With HSE06-D3//r2SCAN+rVV10, we obtain for AlMe2Cl adsorbed on bare rutile GeO2(110) (coverage 0.93 per nm², intact) (remark: not checked against measurements; depends on the slab's thickness; at best metastable, as a reacted form is lower in r2SCAN+rVV10) an adsorption energy relative to ½ [AlMe2Cl]2 of -1.74 eV.
Calculations on an In atom (with a share of the trapped electrons; neighbours O at 2.17, 2.25, 2.26, 2.26 and 2.63 Å; nearest metal Ga at 2.62 Å; 1.76 Å from the defect) at an O vacancy (charge 0; the missing O was bonded to 2 In and 1 Ga; nearest metals Ga at 1.5 Å, In at 1.8 Å, In at 2.4 Å, Zn at 3.2 Å and Zn at 3.2 Å) in melt-quenched amorphous InGaZnO4 (quench rate 3 K/ps) with HSE06 on r2SCAN geometries (remark: such values missed their lab check, which had only other elements; a learned potential made the glass) yield a ¹¹⁵In NQCC (C_Q) of 233 MHz and a ηQ of 0.63.
With r2SCAN+rVV10//rev-vdW-DF2, we obtain for an adsorbed layer of C2H4 on Si-terminated MnP-type RhSi(011), indexed with b < a < c (1.58 nm² cell) (remark: not checked against measurements; the surface itself rearranges; at best metastable in rev-vdW-DF2; a forced packing, past saturation) an average chemisorption or physisorption energy per adsorbate at 6.9 per nm², negative if bound of -0.39 eV.
With RPBE, we obtain for a single Ru adatom on Ru(0001) with Au in a quarter of its top layer (remark: not checked against measurements; the added element's arrangement is assumed) a ΔE_hop, easy direction of 1.521 eV.
Calculations on the transition state of the gas-phase ligand exchange Rh(CH2CHCH2)3 + BH3 → RhH(CH2CHCH2)2 + BH2CH2CHCH2 (singlet path, step 2 of 2) with ωB97X-D3(BJ) yield a distance between the B and C atoms that become bonded in the reaction of 1.56 Å and a Mayer bond order of the B–C bond formed in the reaction of 1.09.
With harmonic transition-state theory on r2SCAN+rVV10//rev-vdW-DF2, we obtain for the reaction SiH2OC(CH3)(CHC(CH3)(O))* → SiHOC(CH3)(CHC(CH3)(O))* + H* on Ru/Si-terminated CsCl-type RuSi(110) (remark: the same calculation in rev-vdW-DF2 missed its lab check on barriers) a base-10 logarithm of the forward reaction rate constant in s⁻¹ at 200 °C of 8.3, a base-10 logarithm of the forward reaction rate constant in s⁻¹ at 300 °C of 9.2, a base-10 logarithm of the forward reaction rate constant in s⁻¹ at 400 °C of 9.9 and a log10 of the reverse reaction rate per site in s⁻¹ at unit coverages and 300 °C of 10.3.
With r²SCAN, we obtain for Zn0.67Mg0.33O (wurtzite), Sn content 4.17% of cation sites, compensating cation vacancies 4.17% of cation sites (stress-free, one quasi-random Zn28Mg16Sn2O48 cell) (remark: not checked against measurements) a vL along c at constant D of 5.62 km s⁻¹.
Calculations on the gas-phase reaction SnCl3(OMe) → SnHCl3 + HCHO with ωB97M(2)//PBE0-D3(BJ) (remark: not checked against measurements) yield a one-step enthalpic barrier at 298 K of 234.1 kJ mol⁻¹.